Crystal & Symmetry & Functional & Remark & Density of states within about 0.4 eV of the Fermi energy [states/eV per atom] \\
\hline
RhCu$_4$ & I4/m & LDA+SOC & doubtful: the average over energy may be far from the value at the Fermi level itself, and can even change the other way & 0.637 \\
CrRu2Zn2 & I4/mmm & AM05 & - & 0.834 \\